Simulation summary

## magnesium zinc oxide MgZnO₂ (space group I4̄2d), -0.75% equibiaxial strain in (001)
LDA results
electron effective mass m*: 0.27 m₀

## copper zinc oxide Cu₂ZnO₄ (space group I4₁/a), +2.4% equibiaxial strain in (001)
GGA-PBEsol results
electron effective mass m*: 2.28 m₀

## indium gallium aluminum arsenide InGa₃Al₃As₇ (space group R3m), -1.5% equibiaxial strain in (0001)
r2SCAN+D4 results
electron effective mass m*: 0.09 m₀

## AgSbS₁₆F₆ (space group C2/c), at 2 gigapascals
LDA results
electron effective mass m*: 3.42 m₀